Computed values

With r2SCAN shifted to the HSE06 gap + spin-orbit coupling, we obtain for lead fluorosilicate (PbSiF$_6$) in #166 an onset of direct absorption at 1 per μm of 7.05 eV, a theoretical onset above band gap of 0.19 eV, an onset of direct absorption at 10 per μm of 7.05 eV, a direct absorption at 589 nm of 0.00 per μm and an efficiency of an ideal solar cell 0.5 μm thick by direct absorption of 0.0 %.

Calculations on Rb$_2$MgGeBr$_6$ in #225 with r2SCAN+rVV10 shifted to the HSE06 gap yield a refractive index at long wavelengths of 1.98, an electronic permittivity of 3.93, a refractive index at 589 nm of 2.07, a Abbe number of 14, an onset of direct absorption at 1 per μm of 3.58 eV and a theoretical onset above band gap of 0.46 eV.

Calculations on Sc$_3$Zr$_2$In in #26 with r2SCAN meta-GGA (remark: metallic, and in good metals electrons carry most of the heat) yield a bulk over shear modulus of 1.90, a longitudinal sound speed of 4.98 km/s, a transverse sound speed of 2.77 km/s, a mean sound speed of 3.08 km/s, a Debye temperature of 321 K and a minimum lattice thermal conductivity of 0.71 W/(m K).

With r2SCAN meta-GGA, we obtain for calcium magnesium metasilicate (CaMgSi$_2$O$_6$) in #15 an energy above hull of 80 meV/atom, a cohesive energy of 6.13 eV/atom and a density of 2.88 g/cm³. When it is measured, the density is 3.277 g/cm³ (diopside, single crystal, 298 K, X-ray density).

Calculations on Na5UO2(HSO4)(SO4)3·H2O in P-1 with r2SCAN meta-GGA yield a hole mass (along a) of 4.2 m_e.

Calculations on Hg$_2$TcCl$_8$ in #12 with r2SCAN+rVV10 yield a hole density of states mass of 9.1 m_e, an effective density of valence states at 300 K of 6.9e+20 per cm³ and a distance to the next valence band of its spin of 0.07 eV.

With r2SCAN meta-GGA, we obtain for ZrZnGe in #62 an interband ε2 (3 eV) of 17 and an interband ε2 (5 eV) of 14.

Calculations on Ce$_2$RuZn$_4$ in #129 with r2SCAN meta-GGA yield a largest spin moment within a sphere of 1.02 μB.

Calculations on CaMg3Au4 in P4/mmm with r2SCAN meta-GGA yield a permittivity at 633 nm (ε1) of -23 and a permittivity at 633 nm (ε2) of 14.

With r2SCAN meta-GGA, we obtain for Y$_4$Ge$_3$S$_{12}$ in #161 a theoretical least direct gap of 2.41 eV.

With r2SCAN meta-GGA, we obtain for Ag$_5$Sn in #12 an elastic constant (C44) of 19.9 GPa, an elastic constant (C55) of 22.2 GPa, an elastic constant (C66) of 26.7 GPa, an elastic constant (C15) of 13.6 GPa, an elastic constant (C25) of -12.0 GPa and an elastic constant (C35) of 0.4 GPa.

Calculations on NiPt$_3$Ge in #62 with r2SCAN meta-GGA yield an electrons per atom (filled shells, Ge 4p) of 2.7 and a band centre from the Fermi level (filled shells, Ge 4p) of -5.45 eV.